Calculated properties

aqueous conversion of [In(NH3)3(H2O)3]³⁺ (octahedral, singlet) to [In(NH3)3(H2O)4]³⁺ (pentagonal bipyramidal, singlet), H₂O(l) used to balance the equation by ωB97M-V/SMD//B3LYP-D4 with no outer waters (remark: not checked against measurements) => Gibbs energy change under standard-state conditions at 25 °C 21.1 kJ/mol
fragmentation of an isolated IrCl(CO)3 molecule into IrCl(CO)2⁻ and CO upon electron attachment by B2GP-PLYP-D3(BJ)//ωB97X-D3(BJ) (remark: not checked against measurements) => thermochemical threshold at 0 K -0.65 eV